Simulation summary

Compound & Symmetry & System & Functional & Remark & Migration volume (positive if pressure raises the barrier) [Å³] & Rate of change of the diffusion barrier with equibiaxial tensile strain in the (001) plane [meV/%] & dE_m/dε (uniaxial stress ∥ [100], tensile ε > 0) [meV/%] \\
\hline
monoclinic ZrO2 & P21/c & Zn migration by the interstitial mechanism, path: the lowest for long-range travel within one plane, charge +2 & r²SCAN & a rival form or path lies close; not checked against measurements & 6.3 & -114 & 12 \\
monoclinic HfO2 & P21/c & Be migration by the interstitial mechanism, path: the lowest for long-range travel along one line, charge +2 & r²SCAN & a rival form or path lies close; not checked against measurements & 3.1 & 10 & -27 \\